First-principles data

With PBEsol, we obtain for wurtzite GaN doped with 33.3% Lu on the cation sites ((0001) thin film, in-plane biaxial strain +1%, one Ga32Lu16N48 quasirandom supercell, homogeneous ferroelectric switching along the path through the planar h-BN-like configuration) (remark: not checked against measurements) a ΔE_sw (switching barrier) of 275.5 meV per formula unit, an energy difference between the reversed and initial states at fixed dopant positions of 1.3 meV per formula unit and a spontaneous polarisation along c, taken as half the switched charge of 106.4 μC cm⁻².